r2SCAN+SOC run on InBSb₂ (space group P3m1), under 1.5 GPa pressure finished: mean atomic volume = 25 Å³/atom